Simulation summary

LDA run on YNpH4 (P4/mmm) finished: magnetic moment = 0.65 μB/atom
r²SCAN run on Sr2Mn3As2O2 (I4/mmm), (100) surface, 5.8 Å film finished: magnetic moment = 1.40 μB/atom
HSE run on U2SbN2 (P-3m1), (11-20) surface, 7.6 Å film finished: magnetic moment = 0.61 μB/atom
r²SCAN run on MgCe(110) (Pm-3m), 8.0 Å film (remark: doubtful: the cell isn't fully relaxed) finished: magnetic moment = 0.80 μB/atom
r²SCAN run on VCr7Fe (Fmm2) finished: magnetic moment = 0.21 μB/atom
LDA run on double perovskite Sr2CuOsO6(100), 5.3 Å film finished: magnetic moment = 0.00 μB/atom
HSE03 run on hexagonal gadox(11-20) (P-3m1), 7.6 Å film finished: magnetic moment = 2.80 μB/atom
LDA run on cobalt (Co) (P6/mmm), (0001) face, 3.2 Å film finished: magnetic moment = 1.66 μB/atom
vdW-DF2 run on Zr3Mn3Ge2Si, (10-10) film, about 11 Å thick (on the ordered crystal's own axes) finished: magnetic moment = 0.72 μB/atom
BEEF-vdW run on MnFe3CoPd2Ni (C2/m) finished: magnetic moment = 1.81 μB/atom
HSE run on NiCu5 (P-3m1) finished: magnetic moment = 0.16 μB/atom
BEEF-vdW run on FeRh5Ga4(110) (P4/mmm), 8.4 Å film finished: magnetic moment = 0.42 μB/atom
HSE run on Sn2NiF6 (P-3), sheet, 2 layers finished: magnetic moment = 0.22 μB/atom
rVV10 run on vanadium diselenide (VSe2) (P-6m2), sheet, 3 layers finished: magnetic moment = 0.32 μB/atom
HISS run on NbMnCoGa(110) (F-43m), 4.2 Å film finished: magnetic moment = 1.00 μB/atom
r²SCAN+rVV10 run on AgMnSe2(11-20) (P-3m1), 3.8 Å film finished: magnetic moment = 1.00 μB/atom